First-principles data

compound, space group, case, functional, remark, result
Ag-atom interstitial in amorphous SiCN:H film material with hydrogen concentration of 21 at.%, -, "charge 0, mean over cells' lowest sites", r²SCAN, the glass is a bond-switching model; charge or spin leaves the guest in some cells; the guest binds to a flaw of the glass in some cells, QB(Ag) 0.15 e; total magnetic moment 1 μ_B
zinc-blende ZnS, -, "vacancy–silver defect pair (v_Zn–Ag_Zn), charge -1, atom: Ag with 4 S at 2.46 to 3.08 Å, part of the defect", r²SCAN, -, Ag Bader charge q (ground state) 0.39 e
IrO2 (iridium oxide), P42/mnm, substitutional silver impurity at the oxygen site (Ag_O), r²SCAN, -, net Bader charge of silver 0.39 e; local magnetic moment on Ag 0 μ_B; defect relaxation volume 11.5 Å3; minimum Ag-O distance 2.25 Å; minimum Ag-Ir distance 2.34 Å
wurtzite ZnO, -, "tin–silver defect pair (Sn_Zn–Ag_Zn), charge +1, atom: Ag with 4 O at 2.19 to 2.53 Å, part of the defect", r²SCAN, -, Ag Bader charge q (ground state) 0.55 e